Ba$_2$Co$_3$O$_6$(O$_2$) (I$\bar{4}$2m), (001) facet; r2SCAN meta-GGA; surface energy γ 0.62 J/m²
Pd13S2 (P-1), (211) surface; r2SCAN meta-GGA; surface energy γ 1.14 J/m²